Compound & Case & Method & Remark & Smallest-magnitude principal value of the ⁹³Nb hyperfine tensor [MHz] & Principal component of A(⁹³Nb) with the second-largest absolute value [MHz] & Largest-magnitude principal value of the ⁹³Nb hyperfine tensor [MHz] & Core contribution to the ⁹³Nb Fermi contact term [MHz] \\
\hline
4H-SiC & Nb-on-Si substitution, 4H polytype, charge 0, spin 1/2, on the quasi-cubic site of Si, about C1 symmetry, nucleus: Nb with 4 C at 2.02 to 2.12 Å, part of the defect and with the most spin & HSE06 hybrid DFT & transition-metal guests' couplings missed their lab check; not fully relaxed; much of the isotropic part may be the PAW potential's error; the PAW potential put a test molecule's isotropic part far off; the orbital term is left out, and may be large & -26.8 & -94.1 & -282 & -36.1 \\